At the DD-PBE0 level, O interstitial in low-density amorphous InGaZnO₄ (5.24 g/cm³) (at a site where it rests at charge 0 as a peroxide ion, with O bonded to In at 2.14 Å, In at 2.15 Å, and O bonded to Zn at 2.04 Å, In at 2.28 Å) (remark: a learned potential made the glass; not checked against measurements, and a related check on crystals missed; a single hole may be bound too weakly; one site in one model; includes a lasting rearrangement of the glass) shows an effective correlation energy U of -1.04 eV.

According to HSE06 (relaxed in HSE06), interstitial O in amorphous In-Ga-Zn oxide (In:Ga:Zn = 2:1:3) (at a site where it rests at charge 0 as a peroxide ion, with O bonded to Zn at 2.01 Å, Zn at 2.01 Å, Zn at 2.05 Å, and O bonded to Zn at 1.92 Å, In at 2.20 Å) (remark: a learned potential made the glass; not checked against measurements, and a related check on crystals missed; one site in one model) has an effective correlation energy U of -0.73 eV.

According to HSE06 (relaxed in HSE06), O interstitial in 5:1:6 (In:Ga:Zn) amorphous In-Ga-Zn oxide (at a site where it rests at charge 0 as a peroxide ion, with O bonded to Zn at 2.00 Å, In at 2.18 Å, and O bonded to Zn at 2.05 Å, In at 2.20 Å, In at 2.34 Å) (remark: a learned potential made the glass; not checked against measurements, and a related check on crystals missed; one site in one model; includes a lasting rearrangement of the glass) has an effective correlation energy U of -0.66 eV.

According to DFT-r2SCAN, a Ge dangling bond (backed by two Si and one Ge) near the interface of SiO2 on relaxed Si0.75Ge0.25(001) (1.4 Å into the Si0.75Ge0.25 from interface 1) (remark: one site in one model; the same calculation in HSE06 failed its lab check on Si and SiC) has an effective U for charge state 0 of 0.65 eV.

At the HSE06 (relaxed in HSE06) level, a peroxo species hosting self-trapped holes (charge state +2) in amorphous In-Ga-Zn-O (cation composition 4:2:3) (on atoms within a few Å of an O site at the top of the valence band, originally bonded to Zn at 1.91 Å, In at 2.11 Å, In at 2.12 Å) (remark: a learned potential made the glass; not checked against measurements, and a related check on crystals missed; one site in one model) shows an effective correlation energy U of -0.14 eV.

At the TASK level, V_As near the interface of Al₂O₃ with cation-terminated In₀.₅Ga₀.₅As(001) (7.9 Å into the In0.5Ga0.5As from interface 2, the lower cation-terminated (001) face of In0.5Ga0.5As against Al2O3, at a site bonded to 2 Ga + 2 In) (remark: one site in one model; the same calculation in HSE06 missed its lab check) shows an effective U for charge state +2 of -0.52 eV, an effective U for charge state +1 of 1.57 eV and an effective U for charge state 0 of -0.03 eV.

At the HISS level, hydrogen interstitial near the heterointerface of an amorphous Hf₀.₅Zr₀.₅O₂ film on amorphous SiO₂ (4.5 Å into the amorphous Hf0.5Zr0.5O2 from interface 1, bonded to 1 O at charge +2, bonded to 1 Hf + 1 Zr at charge -2) (remark: one site in one model; the H stays a proton, with its electrons on the stack's own atoms; its depth differs with its charge; the same calculation in HSE06 missed its lab check) shows an effective U for charge state 0 of -2.84 eV and an effective U for charge state -1 of 2.67 eV.

At the DFT-HSE06 level, O interstitial in amorphous Ga-Zn-O (Ga:Zn = 2:1) (at a site where it rests at charge 0 as a peroxide ion, with O bonded to Ga at 2.06 Å, Ga at 2.22 Å, and O bonded to Ga at 1.95 Å, Ga at 2.08 Å) (remark: a learned potential made the glass; not checked against measurements, and a related check on crystals missed; a single hole may be bound too weakly; one site in one model) shows an effective correlation energy U of -0.33 eV.